compound & system & functional & remark & result \\
\hline
OH-terminated amorphous HfO$_2$ (6.7 OH nm⁻²) & reaction C7H8N* + H* → toluidine at a full inhibitor layer of p-toluidine (bound by toluidine + OH* → C7H8N* + H2O; 4.2 per nm²), 1.19 nm² of surface per supercell & transition-state theory on rev-vdW-DF2//r2SCAN+rVV10 & r2SCAN+rVV10 missed its lab check on layers' densities and losses; one patch of a glass that a learned potential made & Arrhenius activation energy of the forward reaction (250 °C) 0.51 eV; log10 of the rate constant of the forward reaction in s⁻¹ (250 °C) 8.1; log10 of the reverse rate constant in s⁻¹ (250 °C) 11.1; Arrhenius activation energy of desorption of the gaseous product (250 °C) 0.88 eV; log10 of the rate constant of desorption of the gaseous product in s⁻¹ (250 °C) 10.5 \\
bare Mo(110) slab & reaction C8H17S* → C8H17* + S* at a full inhibitor layer of 1-octanethiol (bound by OctSH → C8H17S* + ½ H2; 5.9 per nm²), 1.54 nm² of surface per supercell & transition-state theory on r2SCAN+rVV10 & this method missed its lab check on layers' densities and losses; with estimated vibrations & Arrhenius activation energy of the forward reaction (250 °C) 0.70 eV; log10 of the prefactor of the forward reaction in s⁻¹ (250 °C) 13.4; log10 of the rate constant of the forward reaction in s⁻¹ (250 °C) 6.7; log10 of the forward rate per site in s⁻¹, ignoring the reverse reaction (250 °C) 6.7 \\